DFT results

Boltzmann equation in r2SCAN predicts that 3R-LaCuO₂ (temperature: 300) has a κ_l,avg at T = 300 K (r²SCAN) of 15.2 W/(m K), a minimum over directions of the lattice thermal conductivity κ_l at 300 K from r2SCAN Boltzmann transport of 12.62 W/(m K), a ratio of maximum to minimum directional lattice thermal conductivity at 300 K from the Boltzmann transport equation with the r2SCAN functional of 1.60, an average phonon linewidth-to-frequency ratio at 300 K from the Boltzmann transport equation with r2SCAN of 2.58 % and a Wigner coherence term as a fraction of the total lattice thermal conductivity at 300 K (r2SCAN, Boltzmann transport) of 1.00 %.